Y6SnGeC2 (space group #225); WC; atomic volume: 22.1 Å^3/atom